{"formula": "triclinic S3Sb3Se", "sg": "#2", "case": "positive charge carriers (holes)", "xc": "r2SCAN+SOC", "remark": "The undoped crystal's own electrons and holes change the coefficient by 10 μV/K or more up to 10²¹ per cm³ at 300 K, up to 10²¹ at 600 K and up to 10²¹ at 900 K, and the second set's often at heavier doping and lower temperature too. Those values, of which some even have their sign reversed, hang on the overlap, and on giving electrons and holes the same relaxation time. r2SCAN can close a real gap. HSE06 gives these bands no gap", "thermopower at 300 K for a doping level of 1e+21 cm⁻³ [μV K⁻¹]": -4}
{"formula": "BaCa2Ag", "sg": "Cmcm", "xc": "r2SCAN", "Vzz(Ba) [×10²¹ V/m²]": 2.99, "η of the EFG at Ba": 0.65, "magnitude of e²qQ/h at the Ba site [MHz]": 17.1, "highest Ba NQR frequency [MHz]": 9.11, "Vzz(Ca) [×10²¹ V/m²]": 1.13, "η of the EFG at Ca": 0.42}
{"formula": "VMoCoPt", "sg": "Pmmm", "xc": "r2SCAN", "η of the EFG at Co": 0.58, "highest Co NQR frequency [MHz]": 1.79}
{"formula": "SrBi6O4(PO4)4", "sg": "P-1", "case": "V on Bi's site, site 2i at 0.33 0.13 0.51, in the growth that favours it most", "xc": "r2SCAN with HSE06 band edges", "defect formation energy at the valence band maximum (q = +2) [eV]": -3.54, "defect formation energy at the valence band maximum (q = +1) [eV]": -1.38, "defect formation energy at the valence band maximum (q = 0) [eV]": 1.10, "defect formation energy at the valence band maximum (q = -1) [eV]": 4.71, "defect formation energy at the valence band maximum (q = -2) [eV]": 9.21}
{"formula": "orthorhombic CsHgSbTe3", "sg": "#36", "xc": "r2SCAN+rVV10", "Vzz(Hg) [×10²¹ V/m²]": -12.8, "η of the EFG at Hg": 0.53}
{"formula": "hexagonal Bi2CrSc6", "sg": "#189", "xc": "r2SCAN", "Curie temperature TC [K]": 587, "mean-field estimate of the ordering temperature [K]": 726, "Curie–Weiss θ [K]": 726, "width of the magnon spectrum [meV]": 173}
{"formula": "triclinic Cu2S3SeSnZn", "sg": "#1", "xc": "r2SCAN", "hole-polaron mass m_pol [m_0]": 0.59}
{"formula": "KNaBiCl6", "sg": "P312", "xc": "HSE06", "calculated energy band gap [eV]": 0.87}
{"formula": "SrGaTaO5", "sg": "C2/c", "case": "Ta on Ga's site, in the growth that favours it most", "xc": "r2SCAN with HSE06 band edges", "remark": "further charges may be stable", "energy of defect formation with the Fermi level at the gap centre [eV]": -0.86}
{"formula": "tetragonal O4SnTi", "sg": "#109", "case": "Al_{Sn}, Δμ at the growth limit of lowest defect ΔHf", "xc": "r2SCAN with HSE06 band edges", "defect formation energy at the valence band maximum (q = 0) [eV]": 1.75, "defect formation energy at the valence band maximum (q = -1) [eV]": 2.44}
{"formula": "monoclinic IrMgRh4", "sg": "#12", "case": "193Ir Mössbauer effect", "xc": "r2SCAN", "quadrupole splitting ΔEQ of Ir [mm/s]": -0.62, "Vzz(Ir) [×10²¹ V/m²]": -3.86, "η of the EFG at Ir": 0.54}
{"formula": "ZrICl2", "sg": "Cmcm", "xc": "r2SCAN+rVV10 shifted to the HSE06 gap", "refractive index extrapolated to infinite wavelength": 3.17, "index of refraction at 589 nm": 1.48}
{"formula": "orthorhombic Cr2O5", "sg": "#63", "experiment": "Cr2O5 (phase not stated): Néel temperature 100 K", "xc": "r2SCAN", "Neel temperature [K]": 82}
{"formula": "ML gallium telluride in contact with iridium ditelluride", "xc": "r2SCAN+rVV10 with HSE06 band edges", "remark": "this method failed a lab check: a barrier's change between two contacts, against spectra", "Schottky barrier to the conduction band [eV]": 1.024, "Schottky barrier to the valence band [eV]": 1.099}
{"formula": "tetragonal CaCu2O4", "sg": "#88", "case": "Cl_{O}, assuming phase equilibrium with the bulk decomposition products", "xc": "r2SCAN with HSE06 band edges", "remark": "further charges may be stable", "defect formation energy at the valence band maximum (q = +1) [eV]": 0.56}
{"formula": "RbIn(SeO4)2", "sg": "R-3", "case": "at 300 K", "xc": "r2SCAN", "lattice thermal conductivity along the a axis [W m⁻¹ K⁻¹]": 1.6, "κ_lat (b axis) [W m⁻¹ K⁻¹]": 1.6}
{"formula": "triclinic C10H17N3O6", "sg": "#2", "xc": "r2SCAN+rVV10 shifted to the HSE06 gap", "direct absorption onset at α = 10 μm⁻¹ [eV]": 2.63, "direct absorption coefficient at 589 nm [per μm]": 8.1}
{"formula": "Bi3AsS3", "sg": "P21/m", "case": "holes", "xc": "HSE06+SOC", "thermopower at 900 K for a doping level of 1e+18 cm⁻³ [μV K⁻¹]": 16}
{"formula": "triclinic CaF12Pd3Rb2", "sg": "#2", "xc": "HSE06", "calculated energy band gap [eV]": 2.65}
{"formula": "triclinic Al2Cs2O9P2", "sg": "#2", "case": "temp. 300 K", "xc": "r2SCAN", "four-phonon scattering as a percentage of all scattering of heat-carrying phonons": 10, "percentage contribution of tunneling to thermal conductivity": 18}
{"formula": "tetragonal MnZn2", "sg": "#141", "xc": "r2SCAN+SOC", "magnetocrystalline anisotropy K [MJ/m³]": -0.48, "magneto-crystalline anisotropy energy E_MCA [meV per magnetic atom]": -0.12}
{"formula": "Y5IrZn4", "sg": "P4/mmm", "case": "193Ir Mössbauer spectrum", "xc": "r2SCAN", "quadrupole splitting ΔEQ of Ir [mm/s]": -0.28, "Vzz(Ir) [×10²¹ V/m²]": -1.84, "η of the EFG at Ir": 0.00}
{"formula": "monoclinic AuSrTe3Y", "sg": "#11", "case": "197Au Mössbauer effect", "xc": "r2SCAN+rVV10", "quadrupole splitting ΔEQ of Au [mm/s]": 0.81, "Vzz(Au) [×10²¹ V/m²]": 7.23, "η of the EFG at Au": 0.62}
{"formula": "trigonal Br9Cs3Mn2Rb", "sg": "#164", "xc": "r2SCAN", "magnon stiffness constant D [meV Å²]": 115, "Aex [pJ/m]": 0.77}
{"formula": "Cu2SiS3(010) (Cc)/silica(100) (I-42d) junction", "xc": "r2SCAN+rVV10", "work of separation (WoS) [J/m^2]": 0.86, "interfacial dipole [eV]": 0.83}
{"formula": "amorphous As13Te66Se21", "xc": "r2SCAN with HSE06's shift", "calculated Tauc gap [eV]": 0.897, "index of refraction at 1550 nm": 3.832}
{"formula": "monoclinic Au2Mg3Zn4", "sg": "#12", "case": "197Au Mössbauer effect", "xc": "r2SCAN", "quadrupole splitting ΔEQ of Au [mm/s]": 1.45, "Vzz(Au) [×10²¹ V/m²]": 13.7, "η of the EFG at Au": 0.12}
{"formula": "LiNbO3-type GeO3Zn", "case": "Zn_{i}, Δμ at the growth limit of lowest defect ΔHf", "xc": "r2SCAN with HSE06 band edges", "remark": "further charges may be stable", "energy of defect formation with the Fermi level at the gap centre [eV]": 1.38}
{"formula": "monoclinic AuCsS2Se", "sg": "#15", "xc": "r2SCAN+rVV10", "Vzz(Au) [×10²¹ V/m²]": -55.0, "η of the EFG at Au": 0.12}
{"formula": "monoclinic AuBi4Ni", "sg": "#15", "case": "197Au Mössbauer effect", "xc": "r2SCAN+rVV10", "quadrupole splitting ΔEQ of Au [mm/s]": 1.22, "Vzz(Au) [×10²¹ V/m²]": 11.3, "η of the EFG at Au": 0.39}
{"formula": "CaFe2O4-type BaLa2O4", "case": "La_{Ba}, Δμ at the growth limit of lowest defect ΔHf", "xc": "r2SCAN with HSE06 band edges", "remark": "further charges may be stable", "energy of defect formation with the Fermi level at the gap centre [eV]": -0.87}
{"formula": "tetragonal BCoIr2Sc", "sg": "#123", "xc": "r2SCAN+SOC", "magnetocrystalline anisotropy K [MJ/m³]": 0.48, "magneto-crystalline anisotropy energy E_MCA [meV per magnetic atom]": 0.20, "anisotropy field [T]": 4.5, "hardness parameter κ": 2.89, "theoretical (BH)_max [kJ/m³]": 14}